Task: estimate the DD-r²SCAN result for nickel on the silicon site in 3C-SiC (in its lowest form at each charge) (remark: not checked against measurements).
Answer: defect relaxation volume for q = 0 1.9 Å^3, slope of the defect formation energy versus biaxial strain in the (001) plane (tensile positive) for charge state 0 -37 meV/%, dE_f/dε for uniaxial stress ∥ [110] (ε > 0 in tension, q = 0, min. over orientations) -43 meV/% and highest slope of formation energy vs. tensile strain among defect orientations, uniaxial stress along [110], charge 0 3 meV/%

Q: What does rev-vdW-DF2 give for the reaction Ru(EtCp)2* + O* → Ru(EtCp)* + cyclo[C(CH2CH3)(O)CHCHCHCH]* on Ru(0001) precovered with 5.0 O per nm² (1.59 nm² cell) (remark: this method missed its lab check on clean surfaces' barriers; DFT didn't follow the whole path)?
A: The activation barrier with respect to the separately adsorbed reactants is 2.19 eV.

Task: estimate the CCSD(T)//ωB97X-D3(BJ) result for the polar dissociation of an isolated SnH2 molecule to SnH⁺ and H⁻ by electron impact (remark: not checked against measurements).
Answer: 0 K thermochemical limit for the reaction 9.17 eV

Q: What does RPBE//rev-vdW-DF2 give for the reaction CH3CH* → CH2CH* + H* on Co/Si-terminated CoSi2(110)?
A: The forward activation barrier from the adsorbed reactant is 0.63 eV.